Simulation summary

BEEF-vdW predicts that the (10-10) surface plane of TaRuCo (P63/mmc) (14.6 Å film) has a WF of 4.20 eV.
DFT (PBEsol) predicts that the (110) surface of Ru4AuAl5 (P4/mmm) (8.6 Å film) has a WF of 4.83 eV.
HISS predicts that the (100) surface plane of Y2InSn2 (P4/mbm) (3.9 Å film) has a WF of 4.74 eV.
DFT (PBEsol) gives the (11-20) surface plane of 6R-CaSi2 (R-3m) (3.9 Å film) a WF of 3.66 eV.
optB88-vdW gives the (010) surface plane of Mg2Pd3Zn4 (C2/m) (5.9 Å film) a WF of 4.00 eV.
r²SCAN+D3(BJ)-ATM gives the (10-11) surface of MoPd4 (R-3m) (4.7 Å film) a WF of 4.81 eV.
DFT (r2SCAN) predicts that the (10-11) surface of Sr4S3 (R-3m) (7.3 Å film) has a WF of 3.32 eV.
HISS gives the (100) surface plane of Sc5SeS5 (C2/m) (16.4 Å film) a WF of 3.23 eV.
DFT (PBEsol) gives the (100) surface plane of MgCe2Ni2 (P4/mbm) (3.7 Å film) a WF of 2.51 eV.
DFT (r2SCAN) gives a neutral vacant Mo site (next to 6 Se) in a sheet of NbMo2Se4Te2 (27-atom cell) a WF of 5.13 eV.
r²SCAN+SOC predicts that the (010) surface plane of Hf2Mo3Si4 (P21/c) (6.7 Å film) has a WF of 3.80 eV.
DFT (r2SCAN) predicts that the (010) surface plane of HfZr3S6 (C2/m) (10.7 Å film) has a WF of 3.99 eV.